First-principles data

formula & space group & functional & net magnetization [Bohr magnetons per atom] \\
\hline
CoIr5Ga4 & P4/mmm, No. 123 & r2SCAN meta-GGA & 0.3 \\